Si0.5Ge0.5(100), with OH on each dimer's Si and H on its Ge, on alternate sides of the row, surface O atom (bonded to Si, and to Ti of the adsorbate; level with the adsorbate-free surface's top heavy atom) beside the adsorbed product of the step O-H* + TiCl4 → O-TiCl3* + HCl, coverage 0.82 per nm² by r2SCAN on r2SCAN+rVV10 geometries (remark: one random arrangement of the alloy; the product may have lower forms) → ground-state QTAIM charge of O -1.32 e
freestanding (100)-oriented tetragonal Hf0.5Zr0.5O2 (P42/nmc) thin film with a thickness of 8 cation layers, indices based on a 3.6 × 3.6 × 5.2 Å unit cell, layered Hf/Zr ordering, 3 adsorbed HCl per face, 37 Å² surface cell by LDA on r2SCAN+rVV10 geometries (remark: not checked against measurements) → γ_surf (mean of both faces, relative to the crystal and free HCl at 0 K) -0.69 J/m², energy with respect to the bulk monoclinic (P21/c) phase and isolated HCl at 0 K -115.3 meV per cation, relative energy of the parent bulk polymorph, referenced to bulk monoclinic P21/c 84.5 meV per cation